DFT results

charge-compensated Mg-doped tetragonal HfO2 (P42/nmc) with Mg on 6.25% of cation sites and vacancies on 3.12% of O sites (lattice-matched to the polar phase's (111) plane under 0% biaxial strain, own minimum-energy orientation, cation disorder from a single Hf30Mg2O62 SQS) was studied in DFT-LDA (remark: not checked against measurements; the tetragonal cell is distorted, and is tetragonal only on average), where its average ion-clamped dielectric constant ε∞ equals 5.03.

Within r²SCAN+rVV10, O-deficient, Co-doped monoclinic Hf0.5Zr0.5O2 (P21/c), 3.12% of cation sites holding Co and 1.56% of O sites empty for charge neutrality (no applied stress, one SQS realization with cell contents Zr16Hf15CoO63) (remark: not checked against measurements) is found to have an average ion-clamped dielectric constant ε∞ of 4.72.

Within HSE06 hybrid DFT, O-deficient, Sb-doped monoclinic ZrO2 (P21/c), 12.5% of cation sites holding Sb and 3.12% of O sites empty for charge neutrality (no applied stress, one SQS realization with cell contents Zr28Sb4O62) (remark: not checked against measurements) is found to have an average ion-clamped dielectric constant ε∞ of 4.69.

Within GGA-PBEsol, charge-compensated Dy-doped tetragonal ZrO2 (P42/nmc) with Dy on 18.8% of cation sites and vacancies on 4.69% of O sites (no applied stress, one SQS realization with cell contents Zr26Dy6O61) (remark: not checked against measurements; the tetragonal cell is distorted, and is tetragonal only on average; nearer to cubic than to tetragonal) is found to have an average ion-clamped dielectric constant ε∞ of 5.33.

charge-compensated Gd-doped tetragonal ZrO2 (P42/nmc) with Gd on 6.25% of cation sites and vacancies on 1.56% of O sites (lattice-matched to the polar phase's (001) plane under -2% biaxial strain, own minimum-energy orientation, cation disorder from a single Zr30Gd2O63 SQS) was studied in r2SCAN meta-GGA (remark: not checked against measurements), where its average ion-clamped dielectric constant ε∞ equals 5.04.

charge-compensated Y-doped tetragonal ZrO2 (P42/nmc) with Y on 12.5% of cation sites and vacancies on 3.12% of O sites (lattice-matched to the polar phase's (111) plane under 0% biaxial strain, own minimum-energy orientation, cation disorder from a single Zr28Y4O62 SQS) was studied in DFT-LDA (remark: not checked against measurements), where its average ion-clamped dielectric constant ε∞ equals 5.38.

m-ZrO2 (space group P21/c) with substitutional La at 6.25% and Gd at 6.25% of cation sites plus charge-compensating vacancies at 3.12% of O sites (no applied stress, one SQS realization with cell contents Zr28La2Gd2O62) was studied in GGA-PBEsol (remark: not checked against measurements), where its average ion-clamped dielectric constant ε∞ equals 5.18.

Within r2SCAN meta-GGA, Ti-doped tetragonal ZrO2 (P42/nmc) with 3.12% of the cation sites substituted (no applied stress, one SQS realization with cell contents Zr31TiO64) (remark: not checked against measurements) is found to have an average ion-clamped dielectric constant ε∞ of 5.11.

charge-compensated In-doped tetragonal ZrO2 (P42/nmc) with In on 12.5% of cation sites and vacancies on 3.12% of O sites (no applied stress, one SQS realization with cell contents Zr28In4O62) was studied in r²SCAN+rVV10 (remark: not checked against measurements), where its average ion-clamped dielectric constant ε∞ equals 5.01.

Within HSE06 hybrid DFT, C-doped tetragonal HfO2 (P42/nmc) with 6.25% of the cation sites substituted (no applied stress, one SQS realization with cell contents Hf30C2O64) (remark: not checked against measurements; the tetragonal cell is distorted, and is tetragonal only on average; the cell is held, and may deform if free) is found to have an average ion-clamped dielectric constant ε∞ of 4.30.

monoclinic P21/c ZrO2 co-doped with Mg (3.12%) and Nb (6.25%) on the cation sublattice (no applied stress, one SQS realization with cell contents Zr29Nb2MgO64) was studied in DFT-LDA (remark: not checked against measurements), where its average ion-clamped dielectric constant ε∞ equals 5.37.

Within r2SCAN meta-GGA, polar orthorhombic (Pca21) Hf0.5Zr0.5O2 with Ga on 3.12% of the cation sites and Ta on 3.12% of the cation sites (stress-free, one quasi-random Hf15Zr15GaTaO64 cell) (remark: not checked against measurements) is found to have an average ion-clamped dielectric constant ε∞ of 4.88.